{"formula": "Ir4B3", "sg": "Fmm2", "xc": "r²SCAN", "ρ [g/cm³]": 16.69, "decomposition energy (negative if stable) [meV/atom]": -13, "atomization energy per atom [eV atom⁻¹]": 6.98, "DOS at the Fermi level [per eV per atom]": 0.35}
{"formula": "Th2VN3", "sg": "Immm, #71", "xc": "r²SCAN", "ρ [g/cm³]": 10.41, "decomposition energy (negative if stable) [meV/atom]": -51, "atomization energy per atom [eV atom⁻¹]": 6.84, "DOS at the Fermi level [per eV per atom]": 0.19}